First-principles data

HSE06 ΔSCF on r2SCAN+rVV10 geometries predicts that a Cl atom (bonded to Si; one of 3 alike) of intact adsorbed SiCl4 on HfO₂ (amorphous, 6.7 surface F per nm²) (at a coverage of 0.84/nm²) (remark: not checked against measurements; one small patch, and a learned potential made the glass; the surface is metastable, as it has a lower form; at best metastable, as a reacted form is lower) has an E_B(Cl 2p3/2) − E_B(Cl 2p3/2, Cl bonded to Si in SiCl₄ gas) of -0.04 eV.
r2SCAN ΔSCF on r2SCAN+rVV10 geometries gives a Cl atom (bonded to In of the surface) of reacted HfCl4 (split into Cl3Hf (on In and O) and Cl (on In)) on hydroxylated bixbyite In2O3(111), with 3.4 bridging OH per nm² (coverage 0.56 per nm²) (remark: not checked against measurements; other products may be lower) an E_B(Cl 2p3/2) − E_B(Cl 2p3/2, Cl bonded to Hf in HfCl₄ gas) of -4.08 eV, an initial-state term of ΔE_B(Cl 2p3/2) relative to Cl attached to Hf in HfCl₄ gas of -2.67 eV and a core-hole screening part of the Cl 2p3/2 CLS relative to Cl bonded to Hf in an isolated HfCl₄ molecule of -1.41 eV.
r2SCAN ΔSCF on r2SCAN+rVV10 geometries gives a Cl atom (in Cl3Ti; bonded to Ti, and to Co of the surface; one of 3 alike) of the adsorbed product of the step TiCl4 → TiCl3* + Cl* on bare Co(0001) (coverage 1.19 per nm²) (remark: not checked against measurements; the product may have lower forms) a Cl 2p3/2 BE shift (after adding the work function of the surface without adsorbates, reference: Cl attached to Ti in TiCl₄ vapor) of -2.29 eV, a Cl 2p3/2 BE shift, initial-state part (adsorbate-free surface WF added, reference: Cl bonded to Ti in gas-phase TiCl₄) of 0.11 eV and an electronic relaxation part of the work-function-corrected chlorine 2p3/2 XPS shift vs. Cl attached to Ti in TiCl₄ vapour (Φ of the adsorbate-free surface added) of -2.40 eV.
RPBE ΔSCF on r2SCAN+rVV10 geometries predicts that a Cl atom (bonded to Ta; Cl-Ta 2.37 Å) of intact adsorbed TaCl5 on Al(111) (clean surface) (at a coverage of 0.91/nm²) (remark: not checked against measurements; a charge-transfer final state, so the main line may lie higher) has a ΔE_B(Cl 2p3/2) + Φ(adsorbate-free surface), relative to the average over 5 Cl bonded to Ta in gaseous TaCl₅ of -4.39 eV.
HSE06 ΔSCF on r2SCAN+rVV10 geometries gives a Cl atom (bonded to Mo, and to Zr of the surface; Cl-Mo 2.70 Å, Cl-surface Zr 2.56 Å) of intact adsorbed MoOCl4 on pristine (-111) facet of m-ZrO₂ (at a coverage of 0.75/nm²) (remark: not checked against measurements; partly dissociated, with a bond stretched by over 18%) an E_B(Cl 2p3/2) − E_B(Cl 2p3/2, Cl bonded to Mo in MoOCl₄ gas) of -2.54 eV.
RPBE ΔSCF on r2SCAN+rVV10 geometries gives a Cl atom (bonded to Ta, and to Ti of the surface) of intact adsorbed TaCl5 on TiN(111) covered by 2/3 ML O + 1/3 ML OH, both on the N sites that continue the bulk lattice (at a coverage of 1.08/nm²) (remark: not checked against measurements; an idealized termination; a bond of the surface opens) a ΔE_B(Cl 2p3/2) + Φ(adsorbate-free surface), relative to the average over 5 Cl bonded to Ta in gaseous TaCl₅ of -2.99 eV.
r2SCAN ΔSCF on r2SCAN+rVV10 geometries gives a Cl atom (in C2H6ClSi; bonded to Si, and to Si of the surface) of reacted SiMe3Cl (split into C2H6ClSi (on C and Si) and CH3 (on Si)) on 4H-SiC (11-20), clean (at a coverage of 0.93/nm²) (remark: not checked against measurements; other products may be lower) a Cl 2p3/2 binding energy shift relative to Cl bonded to Si in gas-phase trimethylchlorosilane of 0.54 eV, an initial-state part of the Cl 2p3/2 shift (relative to Cl bonded to Si in gaseous SiMe3Cl) of 2.53 eV and a final-state (screening) part of the Cl 2p3/2 shift (relative to Cl bonded to Si in gaseous SiMe3Cl) of -1.99 eV.
PBEsol ΔSCF on r2SCAN+rVV10 geometries predicts that a Cl atom (bonded to Ge; 2.1 Å above the adsorbate-free surface's top heavy atom; one of 2 alike) of intact adsorbed GeCl4 on Ir(111), with a quarter layer of O in fcc hollows (2×2) (coverage 0.98 per nm²) (remark: not checked against measurements; at best metastable, as a reacted form is lower) has a Cl 2p3/2 BE shift (after adding the work function of the surface without adsorbates, reference: Cl attached to Ge in GeCl₄ vapor) of -2.52 eV.
PBEsol ΔSCF on r2SCAN+rVV10 geometries predicts that a Cl atom (in AlCl2; bonded to Al, and to Ta of the surface) of the adsorbed product of the step AlCl3 → AlCl2* + Cl* on Ta(110) (clean surface) (at a coverage of 0.81/nm²) (remark: not checked against measurements; the product may have lower forms) has a Cl 2p3/2 BE shift (after adding the work function of the surface without adsorbates, reference: Cl attached to Al in AlCl₃ vapor) of -2.56 eV.
HSE06 ΔSCF on r2SCAN+rVV10 geometries predicts that a Cl atom (in Cl3V; bonded to V; accepting an H bond from O; one of 2 alike) of the adsorbed product of the step O-H* + VCl4 → O-VCl3* + HCl on α-cristobalite SiO2(101) with 4.9 single silanols per nm² (coverage 0.61 per nm²) (remark: not checked against measurements; the product may have lower forms) has an E_B(Cl 2p3/2) − E_B(Cl 2p3/2, Cl bonded to H in HCl gas) of -2.72 eV.
PBEsol ΔSCF on r2SCAN+rVV10 geometries gives a Cl atom (in AlCl2; bonded to Al, and to Ga of the surface) of reacted AlCl3 (split into AlCl2 (on Ga and O) and Cl (on Ga)) on clean (010) surface of β-Ga₂O₃ (at a coverage of 0.73/nm²) (remark: not checked against measurements; the surface is metastable, as it has a lower form; other products may be lower) an E_B(Cl 2p3/2) − E_B(Cl 2p3/2, Cl bonded to Al in AlCl₃ gas) of -0.53 eV.
RPBE ΔSCF on r2SCAN+rVV10 geometries predicts that a Cl atom (bonded to Ta, and to 2 Rh of the surface; one of 2 alike) of intact adsorbed TaCl5 on Rh(111) (clean surface) (at a coverage of 1.01/nm²) (remark: not checked against measurements) has a ΔE_B(Cl 2p3/2) + Φ(adsorbate-free surface), relative to the average over 5 Cl bonded to Ta in gaseous TaCl₅ of -2.13 eV.
PBEsol ΔSCF on r2SCAN+rVV10 geometries predicts that a Cl atom (in Cl2Si; bonded to Si; accepting an H bond from O; Cl-Si 2.19 Å) of the adsorbed product of the step O-H* + O-SiCl3* → (O)2SiCl2* + HCl (earlier: SiCl4 binds at O-H and loses Cl as HCl) on hydroxylated α-Al₂O₃(0001) surface with 15.3 bridging OH groups per nm² (at a coverage of 0.73/nm²) (remark: not checked against measurements; the product may have lower forms) has an E_B(Cl 2p3/2) − E_B(Cl 2p3/2, Cl bonded to Si in SiCl₄ gas) of -3.28 eV.
PBEsol ΔSCF on r2SCAN+rVV10 geometries predicts that a Cl atom (in Cl3Mo; bonded to Mo, and to 2 Cu of the surface) of the adsorbed product of the step MoCl4* → MoCl3* + Cl* (earlier: MoCl5 dissociates at its bond to Cl) on Cu(111) (clean surface) (at a coverage of 1.14/nm²) (remark: not checked against measurements; the product may have lower forms) has a Cl 2p3/2 BE shift (after adding the work function of the surface without adsorbates, reference: Cl attached to H in HCl vapor) of -3.86 eV.
r2SCAN ΔSCF on r2SCAN+rVV10 geometries gives a Cl atom (in BCl2; bonded to B; one of 2 alike) of the adsorbed product of the step Si-H* + BCl3 → Si-BCl2* + HCl on Si0.5Ge0.5(100)-(2×1), with one H on each dimer atom (coverage 0.82 per nm²) (remark: not checked against measurements; one random arrangement of the alloy; the product may have lower forms) an E_B(Cl 2p3/2) − E_B(Cl 2p3/2, Cl bonded to B in BCl₃ gas) of -2.27 eV, an initial-state term of ΔE_B(Cl 2p3/2) relative to Cl attached to B in BCl₃ gas of -0.24 eV and a core-hole screening part of the Cl 2p3/2 CLS relative to Cl bonded to B in an isolated BCl₃ molecule of -2.03 eV.
r2SCAN ΔSCF on r2SCAN+rVV10 geometries predicts that a Cl atom (no bond to the surface; accepting 5 H bonds from N) of reacted HCl (split into Cl (with no bond to the surface) and H (on N)) on GaN(10-10) with coadsorbed NH₂ and H, one on each first-layer Ga and N atom, respectively (at a coverage of 1.01/nm²) (remark: not checked against measurements; other products may be lower) has an E_B(Cl 2p3/2) − E_B(Cl 2p3/2, Cl bonded to H in HCl gas) of -6.03 eV, an initial-state term of ΔE_B(Cl 2p3/2) relative to Cl attached to H in HCl gas of -3.36 eV and a core-hole screening part of the Cl 2p3/2 CLS relative to Cl bonded to H in an isolated HCl molecule of -2.67 eV.